Computed values

- [Pd(SO4)2(H2O)2]²⁻ in aqueous solution, square planar, singlet, ligand bound by 2 sulfuryl O; ligand, in any protonation state: sulfate: ωB97M-V/SMD//B3LYP-D4 with no outer waters Pd charge in Knizia's intrinsic atomic orbital scheme 0.99 e, IAO ligand charge q(SO4), mean per ligand -1.59 e, IAO charge per coordinated H2O (avg.) 0.09 e, charge of the most positive hydrogen atom in the intrinsic atomic orbital basis 0.436 e